DFT results

Within r2SCAN, Au9N10PdTa12 [Pm] is found to have a calculated band gap Eg of 0.00 eV.
Co9Ge [P2_1/m] was studied in r2SCAN, where its calculated band gap Eg equals 0.00 eV.
Within r2SCAN, ordered Cs0.25Rb0.75LuO2 [R-3m] is found to have a calculated band gap Eg of 3.37 eV.
Ca2OTe [P4/nmm] was studied in HSE06, where its calculated band gap Eg equals 2.77 eV.